crystal	case	functional	result
gaseous PH2(OtBu)	name: (tert-butoxy)phosphine	ωB97M-V//ωB97X-D3(BJ)	contribution of phosphorus 3p atomic orbitals to the molecular orbital that loses an electron on vertical ionization 56 %; contribution of phosphorus 3s atomic orbitals to the molecular orbital that loses an electron on vertical ionization 14 %; contribution of hydrogen 1s atomic orbitals to the molecular orbital that loses an electron on vertical ionization 12 %; contribution of oxygen 2p atomic orbitals to the molecular orbital that loses an electron on vertical ionization 10 %; contribution of carbon 2p atomic orbitals to the molecular orbital that loses an electron on vertical ionization 5 %; r_rms of the orbital vacated on vertical ionisation 1.6 Å
gaseous PH3	name: phosphine	ωB97M-V//ωB97X-D3(BJ)	contribution of phosphorus 3p atomic orbitals to the molecular orbital that loses an electron on vertical ionization 75 %; contribution of phosphorus 3s atomic orbitals to the molecular orbital that loses an electron on vertical ionization 16 %; contribution of hydrogen 1s atomic orbitals to the molecular orbital that loses an electron on vertical ionization 8 %; r_rms of the orbital vacated on vertical ionisation 1.4 Å
gaseous PPhCl2	name: dichloro(phenyl)phosphine	ωB97M-V//ωB97X-D3(BJ)	contribution of phosphorus 3p atomic orbitals to the molecular orbital that loses an electron on vertical ionization 38 %; contribution of chlorine 3p atomic orbitals to the molecular orbital that loses an electron on vertical ionization 35 %; contribution of phosphorus 3s atomic orbitals to the molecular orbital that loses an electron on vertical ionization 14 %; contribution of carbon 2p atomic orbitals to the molecular orbital that loses an electron on vertical ionization 10 %; r_rms of the orbital vacated on vertical ionisation 1.9 Å
gaseous P(CF3)3	name: tris(trifluoromethyl)phosphine	ωB97M-V//ωB97X-D3(BJ)	contribution of phosphorus 3p atomic orbitals to the molecular orbital that loses an electron on vertical ionization 63 %; contribution of fluorine 2p atomic orbitals to the molecular orbital that loses an electron on vertical ionization 16 %; contribution of phosphorus 3s atomic orbitals to the molecular orbital that loses an electron on vertical ionization 12 %; contribution of carbon 2p atomic orbitals to the molecular orbital that loses an electron on vertical ionization 5 %; r_rms of the orbital vacated on vertical ionisation 1.6 Å
gaseous PMe2Ph	name: dimethyl(phenyl)phosphine	ωB97M-V//ωB97X-D3(BJ)	contribution of phosphorus 3p atomic orbitals to the molecular orbital that loses an electron on vertical ionization 47 %; contribution of carbon 2p atomic orbitals to the molecular orbital that loses an electron on vertical ionization 36 %; contribution of phosphorus 3s atomic orbitals to the molecular orbital that loses an electron on vertical ionization 10 %; contribution of hydrogen 1s atomic orbitals to the molecular orbital that loses an electron on vertical ionization 5 %; r_rms of the orbital vacated on vertical ionisation 2.2 Å
gaseous P(SiH3)2	name: bis(silyl)phosphorus	ωB97M-V//ωB97X-D3(BJ)	contribution of phosphorus 3p atomic orbitals to the molecular orbital that loses an electron on vertical ionization 86 %; contribution of hydrogen 1s atomic orbitals to the molecular orbital that loses an electron on vertical ionization 12 %; r_rms of the orbital vacated on vertical ionisation 1.7 Å
gaseous P(OEt)	name: ethoxophosphorus	ωB97M-V//ωB97X-D3(BJ)	contribution of phosphorus 3p atomic orbitals to the molecular orbital that loses an electron on vertical ionization 79 %; contribution of oxygen 2p atomic orbitals to the molecular orbital that loses an electron on vertical ionization 18 %; r_rms of the orbital vacated on vertical ionisation 1.5 Å
gaseous GeF4(PH3)	name: tetrafluoro(phosphine)germanium	ωB97M-V//ωB97X-D3(BJ)	contribution of phosphorus 3p atomic orbitals to the molecular orbital that loses an electron on vertical ionization 54 %; contribution of fluorine 2p atomic orbitals to the molecular orbital that loses an electron on vertical ionization 26 %; contribution of phosphorus 3s atomic orbitals to the molecular orbital that loses an electron on vertical ionization 9 %; contribution of hydrogen 1s atomic orbitals to the molecular orbital that loses an electron on vertical ionization 6 %; r_rms of the orbital vacated on vertical ionisation 1.7 Å
gaseous TiF4(PMe3)	name: tetrafluoro(trimethylphosphine)titanium	ωB97M-V//ωB97X-D3(BJ)	contribution of phosphorus 3p atomic orbitals to the molecular orbital that loses an electron on vertical ionization 51 %; contribution of fluorine 2p atomic orbitals to the molecular orbital that loses an electron on vertical ionization 12 %; contribution of carbon 2p atomic orbitals to the molecular orbital that loses an electron on vertical ionization 10 %; contribution of hydrogen 1s atomic orbitals to the molecular orbital that loses an electron on vertical ionization 9 %; contribution of phosphorus 3s atomic orbitals to the molecular orbital that loses an electron on vertical ionization 7 %; contribution of titanium 3d atomic orbitals to the molecular orbital that loses an electron on vertical ionization 6 %